Computed values

With HSE06 (relaxed in HSE06), we obtain for an O vacancy in amorphous InGaZnO4 (remark: a learned potential made the glass; probably too shallow; leaves out levels buried in the valence band; some of its traps are shallow in r2SCAN, and may ionise in a larger cell) a σ_sites of the occupied KS defect level, charge 0 of 0.33 eV.
Calculations on the gas-phase dissociative ionization e⁻ + Zn(OMe) → Zn + OCH3⁺ (rearranged) + 2 e⁻ with B2GP-PLYP-D3(BJ)//ωB97X-D3(BJ) (remark: not checked against measurements) yield a thermodynamic threshold (T = 0 K) of 8.37 eV.
Calculations on vacancy-assisted Ni migration in cubic ruthenium monoaluminide (Pm-3m) (on Al's site, paired with a vacancy of Al) with optB86b-vdW on r²SCAN geometries (remark: not checked against measurements; a lower, disordered structure isn't counted; the vacancy wasn't relaxed in its final electronic state) yield a solute–vacancy binding energy (positive = attractive) of 0.16 eV.
Calculations on SiH3SiHSiH3 adsorbed on the Si-terminated C54 TiSi2(111) surface with rev-vdW-DF2 (remark: this method missed its lab check) yield a formation energy ΔE_f with respect to gaseous SiH4 and H2 of -0.74 eV.
Calculations on a Ga atom (bonded to 4 O; 2.73 Å from the defect) at an O vacancy (charge 0; the missing O was bonded to 1 In and 2 Ga; nearest metals Ga at 1.5 Å, In at 1.9 Å, Ga at 2.4 Å, Ga at 2.7 Å and Ga at 3.5 Å) in amorphous In-Ga-O with In:Ga = 3:1 with r²SCAN (remark: not checked against measurements; a learned potential made the glass; with the core hole its sign may differ) yield an initial-state Ga 1s binding energy relative to the average for gallium in the defect-free film of -0.10 eV and an initial-state Ga 1s core-level shift (CLS) from the same atom's binding energy in the pristine structure of 0.12 eV.
With r²SCAN+rVV10, we obtain for the removal of one surface atom as SiF4(g) on β-Si3N4(0001) precovered with 6.0 F nm⁻² and 6.0 NH nm⁻², with a further 4.0 HF nm⁻² adsorbed (1.50 nm² cell) (remark: not checked against measurements; a rebuilt layer, which a real surface needn't reach; an upper bound) an E_removal (easiest site found, any ligands from the surface) of 2.33 eV.
Calculations on the reaction [C2F3O2]* + MoCl5 → Cl* + [C2F3O2]MoCl4 at a full inhibitor layer of CF3COOH (bound by CF3COOH + OH* → C2O2F3* + H2O; 3.4 per nm²), less one molecule per cell, on amorphous SiO2 with 4.1 OH per nm² (1.45 nm² cell, gas at 10 Pa) with transition-state theory on rev-vdW-DF2//r²SCAN+rVV10 (remark: not checked against measurements; one patch of a glass that a learned potential made; the slab has a lower form; with estimated vibrations) yield a log10(k/s⁻¹) from the adsorbed state at 400 °C of -1.6.
With PBEsol on HSE06 geometries, we obtain for a Si dangling bond (backed by three O) with added NH2 (charge 0; 2.7 Å into the amorphous SiO2 from the interface; nearest its centre are N at 0.3 Å, H at 1.1 Å and H at 1.1 Å) in a stack of SiO2 on Si(001) (remark: atoms' shifts narrowly missed their lab check; one small model of the interface) an O 1s ΔBE due to the defect (initial state, single atom, r = 3.4 Å from the defect centre) of 0.08 eV, a Si 2p ΔBE due to the defect (initial state, single atom, r = 3.7 Å from the defect centre) of 0.05 eV, a defect-induced ΔE_B(O 1s) (initial state, one atom 3.8 Å from the defect center, lower of 2 distinct values there) of -0.05 eV, a defect-induced ΔE_B(O 1s) (initial state, one atom 3.8 Å from the defect center, higher of 2 distinct values there) of 0.02 eV, a Si 2p ΔBE due to the defect (initial state, single atom, r = 3.8 Å from the defect centre) of 0.04 eV and an initial-state contribution to the defect-induced Si 2p binding-energy shift ΔE_B, averaged over 2 atoms at a distance of 4.1 Å from the defect center of 0.04 eV.
Calculations on a freestanding 1.36-nm-thick (111)-oriented thin film of cubic platinum (Fm-3m) (6 atomic layers, 300 K, current along [1-21]) with PBEsol + non-self-consistent spin-orbit coupling (remark: not checked against measurements) yield a ballistic-limit G/W of 26.0 G₀/nm, a Sharvin conductance per unit cross section G_Sh/A of 1.48 ×10¹⁵ S/m², a bulk-normalized ballistic conductance per area of 0.836 and a σ/σ_bulk in the constant relaxation time approximation with τ = τ_bulk of 0.750.
With PBEsol + non-self-consistent spin-orbit coupling on rescaled r²SCAN geometries, we obtain for an unsupported Ø 0.75 nm nanowire with [010] axial orientation, made of orthorhombic rhodium monosilicide (Pnma) (10 atoms per repeat, as Rh5Si5, 300 K, current along the wire) (remark: not checked against measurements; functionals differ widely on its moments; its moments gain little, and may vanish with more k-points) a Sharvin conductance of 3.71 G₀, a Sharvin conductance per unit cross section G_Sh/A of 0.655 ×10¹⁵ S/m², a bulk-normalized ballistic conductance per area of 1.75 and a σ/σ_bulk in the constant relaxation time approximation with τ = τ_bulk of 1.39.
Calculations on gaseous Et2S2 (name: diethyl disulfide) with PBE0-D3(BJ)//ωB97X-D3(BJ) (remark: this method's mean absolute error is over its lab check's limit) yield an adiabatic EA of 0.20 eV.
With ωB97M-V/C-PCM//B3LYP-D4, we obtain for the reaction GeH2(SiH3)-SiH3 + HF + CH3COOH (aq, Ge-Si cleavage, SiGe cluster model) (3 further explicit waters, etchant at 1 mol/L, its parts already together, direct path with no adduct) (remark: this method missed its lab check) a relative Gibbs energy of the pre-reactive complex (25 °C, separated reactants as zero) of 36.9 kJ mol⁻¹, a free energy of activation for Ge–F bond formation with Ge–Si bond cleavage and 4 hydrogen transfers at 25 °C, measured from the isolated reactants of 181.1 kJ mol⁻¹ and a G(product complex) − G(separated reactants) at 25 °C of 24.4 kJ mol⁻¹.
With HISS, we obtain for oxygen vacancy near the a-HfO2/a-InGaZn4O7 interface (1.8 Å into the amorphous HfO2 from interface 1, total charge +2, reaction: H in the O vacancy + H on a nearby anion → the vacancy + H2) (remark: one path at one site in one model; may include a change elsewhere in the stack; not checked against measurements) a back-reaction barrier, E_b,rev of 0.91 eV.
With transition-state theory on r²SCAN+rVV10, we obtain for the reaction Mo(NtBu)2(NMe2)2 → Mo(NtBu)(NMe2)2* + NtBu* (Mo(NtBu)2(NMe2)2 = bis(tert-butylimido)bis(dimethylamido)molybdenum) at a full inhibitor layer of butanethiol (bound by BuSH → C4H9S* + ½ H2; 5.9 per nm²) on bare (110) face of molybdenum (1.54 nm² cell, gas at 10 Pa) (remark: not checked against measurements; a surface atom is drawn up, over an unknown barrier; from a constrained structure, not a true saddle; the top may be a constrained point on the way into the layer; with estimated vibrations) a log10(A / s⁻¹) for the reaction from the adsorbed state at 250 °C of 9.5 and a log10(k/s⁻¹) from the adsorbed state at 250 °C of -75.5.
Calculations on the reaction CH3NH2* → CH3NH* + H* on Si-terminated Mo3Si(110) with optB88-vdW//rev-vdW-DF2 (remark: the same calculation in rev-vdW-DF2 missed its lab check) yield an E_a from the adsorbed reactant of 1.43 eV and a transition-state energy relative to the gas-phase reactant of 0.13 eV.
With r²SCAN+rVV10, we obtain for polar orthorhombic (Pca21) Hf0.5Zr0.5O2 with Al on 3.12% of the cation sites and Ta on 3.12% of the cation sites (stress-free, one quasi-random Hf15Zr15AlTaO64 cell) an average Bader charge of Al of 2.60 e, an average Bader charge of Hf of 2.73 e, an average Bader charge of Zr of 2.69 e, an average Bader charge of Ta of 3.04 e and an average Bader charge of O of -1.36 e.